DFT results

amorphous In-Ga oxide (In:Ga = 1:1), Ga atom (bonded to 5 O; 3.39 Å from the defect) at interstitial H (charge -1; as H on metal; nearest metals Ga at 1.7 Å, Ga at 2.2 Å, In at 2.3 Å, In at 2.9 Å and Ga at 3.1 Å)
functional: LAK on r²SCAN geometries
remark: such values missed their lab check; a learned potential made the glass; usually not the lowest form at this charge; includes a lasting rearrangement of the glass
⁷¹Ga quadrupole coupling C_Q (eQV_zz/h): -9.5 MHz